DFT results

Compound & Space group & Case & Theory & Remark & ΔE_f [eV] \\
\hline
AlSc4N5 & R-3m & neutral N monovacancy (site 3 of 3), 40-atom simulation cell, with respect to the elemental phases & r2SCAN+rVV10 & doubtful: it includes the strain energy of another functional's geometry & 4.39 \\
SiGe & Imm2 & neutral Ge on the Si site (site 5 of 5), Ge-rich limit, 30-atom supercell & PBE & doubtful: it includes the strain energy of another functional's geometry & 0.08 \\
GeBiSbTe4 & - & neutral Te vacancy (next to 3 Bi and 3 Ge) in a sheet, 28-atom cell, from the pure elements & PBE & doubtful: it includes the strain energy of another functional's geometry & 1.18 \\
SnGe7 & Amm2 & neutral Ge monovacancy (site 5 of 5), Sn-rich limit, 32-atom supercell & r²SCAN & - & 2.93 \\
MgZnO2 & P4/mmm & neutral Zn monovacancy, 32-atom simulation cell, with respect to the elemental phases & MACE-MPA-0 (machine-learned potential) & - & 2.82 \\
hexagonal Ge2Sb2Te5 & P-3m1 & neutral Te on the Sb site, 36-atom simulation cell, with respect to the elemental phases & LDA & doubtful: it includes the strain energy of another functional's geometry & 0.88 \\
Cu2InAlO4 & P-3m1 & neutral Cu vacancy, 32-atom cell, from the pure elements & PBE & doubtful: it includes the strain energy of another functional's geometry & 1.00 \\
MoSTe & Cm & neutral H interstitial, 27-atom simulation cell, with respect to the elemental phases & rVV10 & - & 1.18 \\
Au7Cu & C2/m & neutral O interstitial, Au-rich limit, 24-atom supercell & LDA & doubtful: it includes the strain energy of another functional's geometry & -0.70 \\
In2GaN3 & P3m1 & neutral N monovacancy (site 2 of 6), 36-atom simulation cell, with respect to the elemental phases & PBE & doubtful: it includes the strain energy of another functional's geometry & 0.94 \\
Hf2ZrMoPb2 & C2/m & neutral Zr monovacancy, 36-atom simulation cell, with respect to the elemental phases & PET-OMat-S (machine-learned potential) & - & 2.07 \\
GaScN2 & P-4m2 & neutral N vacancy, 32-atom cell, from the pure elements & PBE & - & 2.76 \\
W2MoSi6 & C222 & neutral Si monovacancy (next to 3 Mo, 5 Si and 2 W), 36-atom simulation cell, with respect to the elemental phases & PBEsol & - & 1.36 \\
Hf6Al2CN & C2/m & neutral Al monovacancy, 30-atom simulation cell, with respect to the elemental phases & PBEsol & - & 2.89 \\
cubic perovskite BaMoO3 & Pm-3m & neutral Ba vacancy, 35-atom cell, from the pure elements & PET-MAD-S 1.6 (machine-learned potential) & - & 3.98 \\
InGaO3 & R-3 & neutral native In interstitial, 40-atom simulation cell, with respect to the elemental phases & LDA & doubtful: it includes the strain energy of another functional's geometry & 4.37 \\